H4TiV (R-3m)
functional: derived from the RPA on formation and cohesion (on r2SCAN's orbitals)
formation energy per H atom by the RPA: -0.409 eV

LiHf2H6 (I4/mmm)
functional: derived from the RPA on formation and cohesion (on r2SCAN's orbitals)
formation energy per H atom by the RPA: -0.627 eV